{"formula": "ordered HgS0.5Se0.5", "sg": "#166", "xc": "LDA", "E_f [eV atom⁻¹]": -0.30}
{"formula": "alpha-Si3N4", "case": "-3.6% isotropic strain within the (0001) plane", "xc": "PBEsol", "strain-induced change in total energy [meV/atom]": 40.88, "average in-plane stress (σ_xx + σ_yy)/2 (tensile > 0) [GPa]": -17.56}
{"formula": "IrCoNi2Si8 (iridium cobalt nickel silicide)", "sg": "#8", "xc": "AM05", "remark": "doubtful: it includes the strain energy of another functional's geometry", "E_f [eV atom⁻¹]": -0.55}
{"formula": "Hf3V2S2Se8", "sg": "P3m1", "xc": "optB88-vdW", "remark": "doubtful: it includes the strain energy of another functional's geometry", "E_f [eV atom⁻¹]": -1.13}
{"formula": "CoCu", "sg": "P-6m2", "case": "-0.8% biaxial strain in the (11-20) plane", "xc": "LDA", "total magnetic moment per atom [μB/atom]": 0.72}
{"formula": "Lu2Rh2NiGe5 (lutetium rhodium nickel germanide)", "sg": "#72", "xc": "PBE", "E_f [eV atom⁻¹]": -0.66}
{"formula": "HfSiGeO6", "sg": "#3", "xc": "MACE-MPA-0 (machine-learned potential)", "lowest zone-center optical phonon frequency (negative if imaginary) [cm-1]": -73.72}
{"formula": "PbMgSeTe", "sg": "#160", "xc": "HSE06@PBE", "computed direct band gap [eV]": 2.459}
{"formula": "TiTaSiGe", "sg": "Pmmm", "case": "+1% biaxial strain in the (001) plane", "xc": "PBE", "a-axis lattice constant [angstrom]": 3.648, "b [angstrom]": 4.711, "unit-cell edge length c [angstrom]": 7.504, "density [g/cc]": 8.488, "mean nearest-neighbor separation [angstrom]": 2.602, "d_min(Ti–first shell) [angstrom]": 2.585}
{"formula": "ScInAl2O6 (scandium indium aluminum oxide)", "sg": "#164", "case": "P = 9 GPa", "xc": "PBEsol", "a-axis lattice constant [angstrom]": 3.197, "unit-cell edge length c [angstrom]": 11.54, "density [g/cc]": 5.038, "mean nearest-neighbor separation [angstrom]": 1.898, "d_min(In–first shell) [angstrom]": 2.144, "longest In–neighbour distance in the first coordination sphere [angstrom]": 2.144}
{"formula": "La2WO6 (lanthanum tungsten oxide)", "sg": "#121", "case": "-2% isotropic strain within the (001) plane", "xc": "CHGNet 0.3.0 (machine-learned potential)", "strain-induced change in total energy [meV/atom]": 4.322, "average in-plane stress (σ_xx + σ_yy)/2 (tensile > 0) [GPa]": -1.941}
{"formula": "SbNbS4", "sg": "#187", "case": "-1% isotropic strain within the (0001) plane", "xc": "PBE+D3(BJ)", "mean density of states in a window of roughly ±0.2 eV centred on E_F [states/eV per atom]": 0.612}